Formula & Symmetry & Theory & Result \\
\hline
W5MoNi2 & P-4m2 & HSE06 & second-order elastic constant C33 589.1 GPa; second-order elastic constant C44 97.56 GPa; highest phonon frequency at q = 0 for the cell used in the calculation 287.9 1/cm; Poisson's ratio ν_H in the Hill approximation 0.303; polycrystalline longitudinal sound velocity 5.418 km s⁻¹; transverse elastic wave velocity in the polycrystal 2.878 km s⁻¹ \\
As1 Ir1 Zr1 & No. 189 & PBEsol & second-order elastic constant C33 264.8 GPa; second-order elastic constant C44 69.24 GPa; Poisson's ratio ν_H in the Hill approximation 0.346; polycrystalline longitudinal sound velocity 4.995 km s⁻¹; transverse elastic wave velocity in the polycrystal 2.422 km s⁻¹; Debye temperature Θ_D from the average sound velocity 319.0 K \\
Ga1 Mg4 Pb1 & No. 123 & r2SCAN & second-order elastic constant C33 78.15 GPa; second-order elastic constant C44 29.84 GPa; Poisson's ratio ν_H in the Hill approximation 0.240; polycrystalline longitudinal sound velocity 4.358 km s⁻¹; transverse elastic wave velocity in the polycrystal 2.550 km s⁻¹; Debye temperature Θ_D from the average sound velocity 290.3 K \\
Ni1 Ru4 V3 & No. 139 & PBEsol & second-order elastic constant C33 372.7 GPa; second-order elastic constant C44 123.7 GPa; Poisson's ratio ν_H in the Hill approximation 0.323; polycrystalline longitudinal sound velocity 6.494 km s⁻¹; transverse elastic wave velocity in the polycrystal 3.322 km s⁻¹; Debye temperature Θ_D from the average sound velocity 473.0 K \\
HfTiNbN3 & P3m1 & PBEsol & second-order elastic constant C33 470.3 GPa; second-order elastic constant C44 222.6 GPa; Poisson's ratio ν_H in the Hill approximation 0.256; polycrystalline longitudinal sound velocity 7.428 km s⁻¹; transverse elastic wave velocity in the polycrystal 4.257 km s⁻¹; Debye temperature Θ_D from the average sound velocity 644.5 K \\
Sn1 V1 W1 & No. 139 & r2SCAN & second-order elastic constant C33 199.1 GPa; second-order elastic constant C44 64.45 GPa; Poisson's ratio ν_H in the Hill approximation 0.337; polycrystalline longitudinal sound velocity 4.583 km s⁻¹; transverse elastic wave velocity in the polycrystal 2.275 km s⁻¹; Debye temperature Θ_D from the average sound velocity 290.4 K \\
Au1 Co2 Cu1 Sn4 & No. 164 & PBEsol & second-order elastic constant C33 209.4 GPa; second-order elastic constant C44 66.34 GPa; Poisson's ratio ν_H in the Hill approximation 0.321; polycrystalline longitudinal sound velocity 4.312 km s⁻¹; transverse elastic wave velocity in the polycrystal 2.214 km s⁻¹; Debye temperature Θ_D from the average sound velocity 281.2 K \\
Z phase (TaCrN) & - & PBEsol & second-order elastic constant C33 556.5 GPa; second-order elastic constant C44 136.5 GPa; Poisson's ratio ν_H in the Hill approximation 0.259; polycrystalline longitudinal sound velocity 6.758 km s⁻¹; transverse elastic wave velocity in the polycrystal 3.852 km s⁻¹; Debye temperature Θ_D from the average sound velocity 575.2 K \\